First-principles data

compound, symmetry, method, excess enthalpy over a mechanical mixture of F-43m GaSb and F-43m GaP [meV atom⁻¹]
Ga2SbP, P-4m2, GGA-PBE, 67.22